Computed values

Q: What does SevenNet-0 (machine-learned potential) give for a neutral germanium interstitial (Ge_{i}) in La4Ge3 (I-43d) (28-atom simulation cell, La-rich chemical potentials)?
A: The defect formation energy is 2.20 eV.

Task: estimate the r²SCAN+SOC result for the (001) surface of Ir2RhAl8 (Immm) (11.4 Å film) (remark: doubtful: it includes the strain energy of another functional's geometry).
Answer: surface energy per unit area 1.82 J/m^2

Task: estimate the r²SCAN+rVV10+SOC result for a neutral interstitial hydrogen atom (H_{i}) in Cd3Hg3Se2Te4 (P1) (pure-element reservoirs, 24-atom supercell) (remark: doubtful: it includes the strain energy of another functional's geometry).
Answer: defect formation energy 1.15 eV

Q: What does SG4 give for In2BiTe (010) (Cmcm) (8.9 Å thick) (remark: doubtful)?
A: The average DOS within approximately ±0.2 eV of the Fermi level is 0.417 states/eV per atom.

Task: estimate the r²SCAN result for Cd2HgZn3Se6 (P3m1).
Answer: E_form -0.69 eV atom⁻¹

Task: estimate the HSE result for Ca2Cu3NiAs4 (P-4m2).
Answer: average DOS within approximately ±0.4 eV of the Fermi level 0.310 states/eV per atom

Q: What does HSE give for the (311) surface of L12 Pd3Sn (Pm-3m) (4.8 Å film)?
A: The theoretical band gap Eg is 0.00 eV.

Q: What does r²SCAN+SOC give for tungsten at the titanium position (W_{Ti}) in D022 TiAl3 (I4/mmm) (substitution level 1/9)?
A: The average DOS within approximately ±0.4 eV of the Fermi level is 0.373 states/eV per atom.

Q: What does HSE give for BaAu2GaAl (100) (I-4m2) (6.7 Å thick)?
A: The theoretical band gap Eg is 0.00 eV.

Experiment gives NpCo2Si2 (I4/mmm) a = 3.877, c = 9.732 Å (ThCr2Si2 type).
Q: What does GGA-PBEsol give for ThCr2Si2-type NpCo2Si2 (remark: not the ground state)?
A: The unit-cell edge length a is 3.805 angstrom and the lattice constant c is 9.723 angstrom.

Q: What does r²SCAN+SOC give for the (001) surface of Sc2W2C3 (C2/m) (5.2 Å film) (remark: doubtful: it includes the strain energy of another functional's geometry)?
A: The surface energy per unit area is 2.29 J/m^2.

Task: estimate the BEEF-vdW result for a free-standing 2D crystal of Hf2TaTe6 (C2/m) (layer number N = 1).
Answer: average DOS within approximately ±0.2 eV of the Fermi level 0.456 states/eV per atom

Task: estimate the HSE result for MnGe2Cl6 (C2/m).
Answer: theoretical maximum gap around the Fermi energy 3.808 eV, theoretical E_gap (HOMO-LUMO) 3.808 eV and largest on-site spin moment 4.564 μB

Task: estimate the r²SCAN result for the (10-10) surface of HfRhAs (P-62m) (11.4 Å film).
Answer: surface energy per unit area 1.98 J/m^2

Task: estimate the HSE result for InPd4Bi3 (Imm2).
Answer: cell volume per atom 21.7 Å³ per atom

Q: What does HSE06+D3(BJ) give for a free-standing 2D crystal of InSbSSe2 (P3m1) (2 ML)?
A: The electron effective mass m* is 0.18 mₑ.

Q: What does MACE-MPA-0 (machine-learned potential) give for cadmium at the gallium position (Cd_{Ga}) (8-fold site) in Co5Ga3 (Cmmm) (substitution level 1/12)?
A: The substitutional energy is 1.80 eV.

Task: estimate the HSE12s result for SrPdAuSn2 (Cmme).
Answer: average DOS within approximately ±0.4 eV of the Fermi level 0.356 states/eV per atom

When bulk HfSe3 (ZrSe3 type, P21/m) is measured, the optical gap is 1.02 eV (diffuse reflectance spectroscopy).
Task: estimate the LDA (VWN) result for a sheet of HfSe3 (P21/m) (2 layers).
Answer: theoretical band gap Eg 0.30 eV

Q: What does r²SCAN give for zirconium at the vanadium position (Zr_{V}) in L12 VRh3 (substitution level 1/8)?
A: The unit-cell edge length a is 3.799 angstrom, the mean distance between the dopant and its 12 nearest neighbours is 2.754 angstrom and the relative change in volume per atom is 1.617 %.

Q: What does rVV10 give for ordered MgSe0.8Te0.2 (I-4m2)?
A: The hole effective mass (harmonic mean over directions) is 0.723 mₑ, the polycrystalline shear modulus in the Voigt-Reuss-Hill approximation is 15.08 GPa, the aggregate Young's modulus Y (VRH) is 40.55 GPa, the c11 is 69.07 GPa and the c12 is 24.34 GPa.

Q: What does rVV10 give for a neutral tellurium interstitial (Te_{i}) in HfTe2 (P6_3mc) (24-atom simulation cell)?
A: The average DOS within approximately ±0.4 eV of the Fermi level is 0.406 states/eV per atom.

Experiment gives bulk SrTiO3 (Pm-3m) a smallest direct gap of 3.74 eV (photoelectrolysis quantum efficiency).
Q: What does rev-vdW-DF2 give for the (11-20) surface of SrTiO3 (R-3) (5.4 Å film)?
A: The theoretical smallest valence-to-conduction band gap at the same k-point is 3.551 eV.

Task: estimate the r²SCAN result for ordered Ga0.5Al0.5N (010) (Cm) (7.9 Å thick).
Answer: E_vac − E_CBM 3.27 eV